Simulation summary

crystal  space group  system  functional  result
NaRhF6 (001)  Fm-3m  8.3 Å film  r2SCAN+rVV10  net moment 0.25 μB/atom
CdHgSSe  P3m1  -  DFT (LDA)  calculated band gap 0.00 eV
MgScCuZn (110)  F-43m  4.5 Å film  DFT (r2SCAN)  calculated band gap 0.00 eV
Ta4NbMo2  Cmmm  -  DFT (r2SCAN)  volume 17.8 Å³/atom
MnRhAs (11-20)  P6_3mc  8.1 Å film  DFT-PBEsol  work function 4.67 eV
RbCaCl3  I4/mcm  (100) surface, 3.7 Å film  DFT (r2SCAN)  mean distance to the nearest neighbour 2.762 Å; distance between the film's outermost nuclei 2.413 Å; shortest distance between two atoms 2.593 Å
BeAl2Te4  I-4  neutral Xe interstitial (Xe_i), 35-atom cell  DFT (r2SCAN)  largest shift of a host atom 2.137 Å
NbRh2Zn  I4/mmm  neutral Rh antisite on the Nb site (Rh_Nb), 32-atom cell  r2SCAN+SOC  density of states within about 0.4 eV of the Fermi level 0.414 states/eV per atom